crystal  space group  method  remark  result
As2S2Se  R3m, rhombohedral  HSE06+D3(BJ)  -  average volume per atom 20 A^3/atom
Sn3Te  P4/mmm, tetragonal  HSEsol  doubtful  density of states N(E) averaged over approximately E_F ± 0.2 eV 0.376 states/eV per atom; mean Fermi velocity ⟨v_F⟩ 9.764 10⁵ m/s